First-principles data

Mg6S5Se (space group C2/m, #12) / DFT (PBEsol) (remark: doubtful) / electron band mass: 0.33 mₑ
L12 Pt3Sn / optB88-vdW / density of states N(E) averaged over approximately EF ± 0.2 eV: 0.309 states/eV per atom / average Fermi velocity: 2.919 10⁵ m/s
ordered Si0.25Ge0.75S2 (space group P1, #1) / HSE06+D3(BJ) (remark: doubtful) / hole effective mass (harmonic mean over directions): 0.820 mₑ
CdSnO3 (space group R3c, #161) / r2SCAN meta-GGA / hole effective mass (harmonic mean over directions): 2.172 mₑ / ΔE relative to R-3: 15.87 meV/atom